When trigonal Ba3Sc2WO9 (space group No. 164) is calculated with PBEsol, the C13 is 84.46 GPa, the C33 is 263.3 GPa, the C44 is 88.19 GPa, the Poisson's ratio (Voigt–Reuss–Hill average) is 0.245, the polycrystalline longitudinal sound velocity is 6.256 km/s and the S-wave velocity of the polycrystalline material is 3.637 km/s.
We ran HSE06+BSE on monoclinic LiAlTe2O8 (space group No. 12) (on the lattice of LiAlSe2O8) and found that its exciton binding energy (lowest direct state) is 0.893 eV and its first bright exciton energy EX is 2.258 eV.
We ran rVV10 on trigonal Ti2Sn2PtS10 (space group No. 164) (on the lattice of Zr2Sn2PtS10) (remark: without LO-TO splitting) and found that its highest Γ-point phonon frequency is 338 1/cm.
We ran r2SCAN on CaCdCu4O6 (space group Pmm2) and found that its ρ_calc is 5.806 g/cm³, its mean NN distance is 1.932 angstrom, its lattice parameter along the a axis is 4.040 angstrom, its unit-cell parameter b is 10.01 angstrom, its length of lattice vector c is 3.554 angstrom and its avg. distance from Ca to its 6 NNs is 2.382 angstrom.
When TaNbGe (space group Fmmm) is calculated with SevenNet-0 (machine-learned potential), the lowest q = 0 optical phonon frequency ν_opt (minus sign if imaginary) is 61.39 1/cm.
We ran AM05 on tetragonal ordered Mg0.5Hg0.5S (space group No. 141) and found that its heat of formation is -0.64 eV per atom.
We ran DD-RSH-CAM on tetragonal ordered Mg0.5Zn0.5O (space group No. 129) (-2% biaxial strain in the (001) plane) and found that its theoretical band-gap energy is 5.39 eV. As measured, Mg0.5Zn0.5O (alloy) has a band gap of 4.5 eV (film).
When monoclinic Ga2B2AsBi3 (space group No. 5) is calculated with LDA, the electronic DOS in a window of about ±0.4 eV centered on the Fermi energy is 0.062 states/eV per atom.
When hexagonal Zr3PtNi2Zn3 (space group No. 189) is calculated with PET-OMat-S (machine-learned potential), the lowest q = 0 optical phonon frequency ν_opt (minus sign if imaginary) is 90.18 1/cm.
We ran r2SCAN on rhombohedral ordered TaSi1.5Ge2.5 (space group No. 160) and found that its heat of formation is 0.48 eV per atom.
When monoclinic Zr2SSe2Te (space group No. 8) (-0.5% uniaxial strain along [010]) is calculated with HSE06+D3(BJ), the cell volume per atom is 24.5 A^3/atom.
When ZrNbV2N4 (space group Pmm2) is calculated with PET-OMat-S (machine-learned potential), the lowest q = 0 optical phonon frequency ν_opt (minus sign if imaginary) is 180.6 1/cm.
When WRuNi2 (space group I4/mmm) is calculated with r2SCAN, the cell volume per atom is 12.5 A^3/atom.
We ran r2SCAN+D4 on Cu6InAl (space group P-6m2) and found that its cell volume per atom is 12.8 A^3/atom.
We ran HSE06 on monoclinic MgPb3Sn2Te6 (space group No. 12) (at 4 GPa) and found that its theoretical band-gap energy is 0.66 eV.
We ran PET-MAD-S 1.6 (machine-learned potential) on hexagonal Ti4Al3 (space group No. 191) and found that its cell volume per atom is 16.2 A^3/atom.